Simulation summary

Formula & Symmetry & Case & Theory & Remark & Lattice parameter along the a axis [Å] & Lattice constant b [Å] & c [Å] & Volumetric strain based on volume per atom [%] \\
\hline
WTaO₄ & Cmmm & Cl replacing O (next to 1 Ta and 2 W), 12.5% Cl & GGA-PBEsol & doubtful: the cells may differ in a second way, such as a distortion that only some of them made, so their differences needn't come from the stated change & 6.882 & 7.405 & 2.896 & 8.336 \\